{"compound": "SrCdSCl2", "space_group": "P2/m", "method": "r²SCAN+rVV10", "heat of formation [eV per atom]": -1.91}
{"compound": "SnGe5SeTe5", "space_group": "Cm", "method": "r2SCAN", "heat of formation [eV per atom]": -0.09}
{"compound": "MnPd5Co6", "space_group": "Cmmm", "method": "HSE06", "remark": "doubtful: it includes the strain energy of another functional's geometry", "heat of formation [eV per atom]": -0.22}
{"compound": "Ru2Al3Ga", "space_group": "C2", "method": "vdW-DF3-opt1", "heat of formation [eV per atom]": -0.62}